At the PBEsol level, SrAuZn<sub>2</sub>Sn (space group I4mm) shows a lowest optical-branch frequency at the BZ center (negative for an imaginary mode) of 38.22 1/cm.

According to r2SCAN+D3(BJ), sulphur trioxide (space group P2<sub>1</sub>/c) (+3% biaxial strain in the (010) plane) has a lowest optical-branch frequency at the BZ center (negative for an imaginary mode) of 38.86 1/cm.

At the PBEsol level, Hf<sub>3</sub>TaC<sub>4</sub> (space group P4/mmm) shows a lowest optical-branch frequency at the BZ center (negative for an imaginary mode) of 114.9 1/cm, a 300 K lattice-scattering resistivity in the basal plane of 17.23 μΩ·cm, a phonon-limited electrical resistivity ρ<sub>c</sub> at 300 K of 13.52 μΩ·cm, an electron-phonon mass enhancement parameter λ of 0.399 and an electronic mean free path at T = 300 K of 10.04 nm.

According to PBEsol, magnesium boron nitride (space group P6<sub>3</sub>/mmc) has a lowest optical-branch frequency at the BZ center (negative for an imaginary mode) of 49.23 1/cm.

According to PET-OMat-S (machine-learned potential), V<sub>2</sub>MoRu (space group Fm-3m) has a lowest optical-branch frequency at the BZ center (negative for an imaginary mode) of 195.0 1/cm.

At the PBEsol level, YBS<sub>3</sub> (space group C2/m) shows a lowest optical-branch frequency at the BZ center (negative for an imaginary mode) of 108.0 1/cm, a mean high-frequency relative permittivity of 7.925 and a zero-frequency electronic refractive index (directional average) of 2.815.

According to PBEsol, AlBiO<sub>3</sub> (space group C2/m) (+2% biaxial strain in the (001) plane, other dimensions held) has a lowest optical-branch frequency at the BZ center (negative for an imaginary mode) of 66.82 1/cm.

At the PBEsol level, Al<sub>5</sub>N<sub>2</sub>P<sub>3</sub> (space group R3m) (-0.8% uniaxial strain along [11-20]) shows a lowest optical-branch frequency at the BZ center (negative for an imaginary mode) of 68.40 1/cm.

At the r2SCAN level, ordered LuTe<sub>0.5</sub>S<sub>0.5</sub> (space group R3m) shows a lowest optical-branch frequency at the BZ center (negative for an imaginary mode) of 100.0 1/cm.

At the HSE12s level, Heusler Co<sub>2</sub>FeSn shows a lowest optical-branch frequency at the BZ center (negative for an imaginary mode) of 174.0 1/cm.

According to PBEsol, SrNiCuGa (space group R3m) has a lowest optical-branch frequency at the BZ center (negative for an imaginary mode) of 70.03 1/cm, a 300 K lattice-scattering resistivity in the basal plane of 8.549 μΩ·cm, a phonon-limited electrical resistivity ρ<sub>c</sub> at 300 K of 42.80 μΩ·cm, an electron-phonon mass enhancement parameter λ of 0.319 and an electronic mean free path at T = 300 K of 10.04 nm.

At the PET-OMAD-S (machine-learned potential) level, In<sub>3</sub>SbS<sub>3</sub> (space group Cm) shows a lowest optical-branch frequency at the BZ center (negative for an imaginary mode) of -44.42 1/cm.